formula; space group; method; lowest zone-center optical phonon frequency (negative if imaginary) [cm⁻¹]
SrCaSbI; P4/mmm; PET-MAD-S 1.6+D3(BJ) (machine-learned potential); 48.38
Cd₅SSe₂Te₂; R3m; PET-OMAD-S+D3(BJ) (machine-learned potential); 17.78
WMoTe4; Cm; MACE-MPA-0+D3(BJ) (machine-learned potential); 68.03
AuInSn; R-3m; DFT (PBEsol); 35.07
FeNiGe₂; Pmn2₁; PET-OMat-S (machine-learned potential); 106.8
beta-Sn3N4; P63/m; DFT (PBE); 56.41
AgCuAl₃; P3m1; DFT (PBEsol); 95.27
MoFePt₂; P4/mmm; EAM (force field); 69.65
SnSi₂C₃; Imm2; PET-MAD-S 1.6 (machine-learned potential); 198.7
TlGaGe2Te2; R3m; PET-MAD-S 1.6+D3(BJ) (machine-learned potential); 30.69
In₄AlAs₅; R3m; PET-MAD-S 1.6 (machine-learned potential); 32.55
WMo2C3; Cm; PET-OMat-S (machine-learned potential); 202.2
Pb2SnSe2Te; Imm2; PET-OMat-S (machine-learned potential); -66.43
Hf₄CN; Cmmm; DFT (PBEsol); 44.87
Ag₂In₃; P-3m1; MACE-MPA-0 (machine-learned potential); 47.72
Ti₂InN₃; P-3m1; SevenNet-0 (machine-learned potential); 112.9
Sc₄AlN₅; C2/m; PET-OMAD-S (machine-learned potential); 192.8
FeCoNi; P3m1; PET-OMat-S (machine-learned potential); 100.9
Co₂PtAl; Pmmm; PET-OMat-S (machine-learned potential); 119.6
GaBNSb; P3m1; DFT (PBEsol); 61.41
ZnSiN₂; R3m; DFT (PBE); 165.6
Hf₄Al₂CN; P-3m1; PET-OMat-S (machine-learned potential); 51.48
AuCu3Sn4; P-3m1; SevenNet-l3i5 (machine-learned potential); 47.41
In2TeSe; P63mc; PBEsol+D3; 20.44
GeBiSbTe4; R3m; optB88-vdW; 32.67
Fe₂PtPd; Pmmm; EAM (force field); 81.76
BaCd₂CTe; P3m1; PET-MAD-S 1.6 (machine-learned potential); 65.20
InAl4Sb5; Imm2; DFT (PBE); 40.82